Simulation summary

Fe<sub>2</sub>Co<sub>2</sub>Ge (R-3m) / GGA-PBEsol / magnetic moment 1.5 Bohr magnetons per atom
Ta<sub>3</sub>WS<sub>7</sub>Se (Cm), Sb dopant on a S site (site 2 of 7), substitution level 1/21 / OFR2 / average DOS within approximately ±0.4 eV of the Fermi level 0.508 states/eV per atom